Simulation summary

Crystal, Case, Method, Remark, Result
"AlMe2Cl adsorbed on GaN(0001), with H on three in four of the top Ga atoms", "coverage 0.95 per nm², intact", RPBE-D3//r2SCAN+rVV10, not checked against measurements; the slab has an unscreened polarization field; a bond of the surface opens, adsorption energy (against half a free [AlMe2Cl]2 molecule) -0.89 eV
one H2 molecule on free-standing monolayer h-BN with a divacancy, -, r2SCAN+rVV10, r2SCAN+rVV10 missed its lab check on the few such cases measured; the molecule can also react with the sheet, "adsorption energy (in its physisorption well, negative if bound) -0.058 eV"
"AlMe3 adsorbed on Si(111), with one CH3 on each top Si atom", 0.87 intact molecules per nm², r2SCAN+rVV10, not checked against measurements, adsorption energy (against half a free Al2Me6 molecule) 0.10 eV
"AlMe3 adsorbed on fluorinated monoclinic HfO2(-111), with 18.3 F per nm²", 0.76 intact molecules per nm², rev-vdW-DF2//r2SCAN+rVV10, "not checked against measurements; partly dissociated, with a bond stretched by over 18%; the surface is metastable, as it has a lower form; at best metastable, as a reacted form is lower in r2SCAN+rVV10; a bond of the surface opens", adsorption energy (against half a free Al2Me6 molecule) -0.18 eV
"AlMe3 adsorbed on Ge(111), with one H on each top Ge atom", "coverage 0.80 per nm², intact", HSE06-D3//r2SCAN+rVV10, not checked against measurements, adsorption energy (against half a free Al2Me6 molecule) -0.07 eV
AlMe3 adsorbed on bare 4H-SiC(11-20), 0.93 intact molecules per nm², ωB97M-V//r2SCAN+rVV10, the same calculation in r2SCAN+rVV10 missed its lab check, adsorption energy (against half a free Al2Me6 molecule) -2.83 eV
"AlMe3 adsorbed on hydroxylated α-Al2O3(0001), with 15.3 bridging OH per nm²", 0.73 intact molecules per nm², ωB97M-V//r2SCAN+rVV10, not checked against measurements, adsorption energy (against half a free Al2Me6 molecule) -1.22 eV
P* on Al-terminated RuAl(100), "P at its most stable site, 1.4 atoms/nm²", r2SCAN+rVV10 on rescaled rev-vdW-DF2 geometries, the same calculation in rev-vdW-DF2 missed its lab check on pure metals, "adsorption energy (P taken from gaseous PH3 minus 3/2 H2, negative if exothermic) -1.39 eV"
AlMe2Cl adsorbed on amorphous SiO2 with 2.1 OSiMe3 and 2.1 OH per nm², 0.69 intact molecules per nm², ωB97M-V//r2SCAN+rVV10, "not checked against measurements; distant slab atoms move, so it may depend on the cell's size; one small patch, and a learned potential made the glass; the surface is metastable, as it has a lower form", adsorption energy (against half a free [AlMe2Cl]2 molecule) -0.71 eV
clean AlAs(110), "reaction InCl(g) → InCl* (adsorption of a growth species), 1.36 nm² cell", HSE06-D3(BJ)//r2SCAN+rVV10, not checked against measurements, adsorption energy (negative if bound) -2.12 eV
atomic F on the Ru(0001) surface, "1.7 F atoms/nm², most stable site", rev-vdW-DF2, this method missed its lab check on pure metals, "adsorption energy (F taken from gaseous HF minus ½ H2, negative if exothermic) -0.44 eV"
AlCl3 adsorbed on AlN(0001) with OH on 3/4 of the top Al atoms and H2O on the remaining 1/4, 1.00 intact molecules per nm², RPBE-D3//r2SCAN+rVV10, "not checked against measurements; the slab has an unscreened polarization field; the surface is metastable, as it has a lower form; a bond of the surface opens", adsorption energy (against half a free Al2Cl6 molecule) -1.72 eV